- trigonal ScGaAlN<sub>3</sub> [No. 156], (11-20) slab, slab thickness = 8.1 Å: DFT (PBE) (remark: doubtful: it includes the strain energy of another functional's geometry) γ<sub>surf</sub> 1.5 J m⁻²